DFT results

Ni7Y3Si2 in R-3m, no. 166 | DFT (r2SCAN) | per-atom electron population of the occupied Y(4d) states 2.3 | normalized first moment of the occupied Y 4d projected density of states about EF -2.58 eV | per-atom electron population of the occupied Ni(3d) states 8.8 | normalized first moment of the occupied Ni 3d projected density of states about EF -2.17 eV | per-atom electron population of the occupied Si(3p) states 3.0 | normalized first moment of the occupied Si 3p projected density of states about EF -4.37 eV